First-principles data

r2SCAN molecular dynamics predicts that one impact of a neutral 5 eV O atom on unsupported monolayer h-BN (incident along the normal, on a line that passes 0.71 Å from B at the top and 0.73 Å from N at the top, slab at 0 K) (remark: not checked against measurements; one trajectory, not a mean) has a relaxed depth of the O that stays (below the host's highest atom, negative above it) of -1.3 Å and a number of the slab's bonds left broken (between the atoms that remain, after relaxing) of 0.00.